According to r2SCAN and HSE06, Ag2PdF5 in Immm has a static relative permittivity of 9.

At the r2SCAN meta-GGA level, CsGaH4 in Pnma shows a wavenumber of the highest-lying longitudinal polar phonon of 1857 1/cm.

According to r2SCAN+U, vanadium dioxide in Pbca has a phonon free energy Fph(50 K) of 75 meV/atom, a phonon free energy Fph(100 K) of 74 meV/atom, a phonon free energy Fph(200 K) of 69 meV/atom, a phonon free energy Fph(298 K) of 56 meV/atom, a phonon free energy Fph(600 K) of -16 meV/atom and a phonon free energy Fph(1000 K) of -166 meV/atom.

According to r2SCAN+rVV10, Cs2BaThS4 in P2/m (at a temperature of 300 K) has a frequency below which phonons contribute 50% of κL of 46 1/cm and a frequency below which phonons contribute 90% of κL of 107 1/cm.

At the r2SCAN meta-GGA level, Ba5Ir2O9 in P321 (at a temperature of 600 K) shows a frequency below which phonons contribute 50% of κL of 37 1/cm and a frequency below which phonons contribute 90% of κL of 159 1/cm.

According to r2SCAN+U, Ce3(BO3)2Cl3 in P63/m has a mean Ce on-site force constant of 158 N/m, a mean B on-site force constant of 618 N/m, a mean O on-site force constant of 301 N/m and a mean Cl on-site force constant of 63 N/m.

At the HSE06 + SOC level, Sr3GeO in Imma shows an undoped Seebeck coefficient at room temperature in the density-of-states scattering model of 334 uV/K, an undoped Seebeck coefficient at 600 K in the density-of-states scattering model of 102 uV/K and an undoped Seebeck coefficient at 900 K in the density-of-states scattering model of 24 uV/K.

At the r2SCAN meta-GGA level, Pd(BF4)F in P4/n shows a first moment of the normalized palladium partial phonon density of states of 158 1/cm, a first moment of the normalized boron partial phonon density of states of 889 1/cm and a first moment of the normalized fluorine partial phonon density of states of 340 1/cm.